DFT results

Compound  Space group  System  Theory  Result  measured
Fe5CoSi2  P-4m2  substitutional platinum impurity at the cobalt site (Pt_Co), 1 in 4  r2SCAN+rVV10  electronic DOS in a window of about ±0.4 eV centered on the Fermi energy 0.562 states/eV per atom; spin polarization around the Fermi energy -29.04 %; total spin moment per cell 49.12 Bohr magnetons; maximum local spin moment 2.777 Bohr magnetons  -
BaAuSn3  I4mm  -  PBEsol  electronic DOS in a window of about ±0.4 eV centered on the Fermi energy 0.309 states/eV per atom  -
NbIr7  Fm-3m  neutral Ir vacancy (next to 12 Ir), 32-atom cell  OFR2  electronic DOS in a window of about ±0.4 eV centered on the Fermi energy 0.776 states/eV per atom  -
CaCuAs  P-6m2  neutral As vacancy, 24-atom cell  LDA  electronic DOS in a window of about ±0.4 eV centered on the Fermi energy 0.299 states/eV per atom  -
ordered Hf0.25Zr0.75N  P-6m2  -  rev-vdW-DF2  electronic DOS in a window of about ±0.4 eV centered on the Fermi energy 0.271 states/eV per atom  -
Pd2AgSn  P4/mmm  substitutional gold impurity at the palladium site (Au_Pd), 1 in 16  PBEsol  electronic DOS in a window of about ±0.4 eV centered on the Fermi energy 0.465 states/eV per atom  -
ZrRuP  P31m  neutral vacancy on the zirconium sublattice (V_Zr), 27-atom cell  r²SCAN  electronic DOS in a window of about ±0.4 eV centered on the Fermi energy 0.440 states/eV per atom  -
Hf6SiBi2  P31m  -  vdW-DF-C09  electronic DOS in a window of about ±0.4 eV centered on the Fermi energy 0.590 states/eV per atom  -
Ni3Co  P63/mmc  -  PBEsol+SOC  electronic DOS in a window of about ±0.4 eV centered on the Fermi energy 1.424 states/eV per atom; maximum local spin moment 1.738 Bohr magnetons; largest magnitude of the atomic orbital moment μL 0.085 Bohr magnetons  Ni3Co (Fm-3m): ordered moment 1.9 μB (for Co, neutron diffraction)
Zr3AlC2 MAX phase  -  substitutional titanium impurity at the aluminum site (Ti_Al), 1 in 6  HSE06  electronic DOS in a window of about ±0.4 eV centered on the Fermi energy 0.294 states/eV per atom  -
AuInSn  P42/mmc  substitutional germanium impurity at the tin site (Ge_Sn), 25% Ge  HSE06  electronic DOS in a window of about ±0.4 eV centered on the Fermi energy 0.317 states/eV per atom  -
ZrCuSn  P-6m2  substitutional arsenic impurity at the tin site (As_Sn), 1 in 12  SOGGA  electronic DOS in a window of about ±0.4 eV centered on the Fermi energy 0.459 states/eV per atom  -